trigonal Sn₄Ge₇Si [#156], ε_biax = +1.6% in the (0001) plane, all other strains zero / LDA / calculated band gap 0.00 eV
monoclinic Zr₄Ir₇Co [#12] / PBEsol / energy of formation -0.66 eV/atom